HfAuZn (P-6m2)
functional: PET-OMat-S (machine-learned potential)
bulk modulus: 124 GPa

RbCsCaH4 (I4mm)
functional: OFR2
volume: 21.5 Å³/atom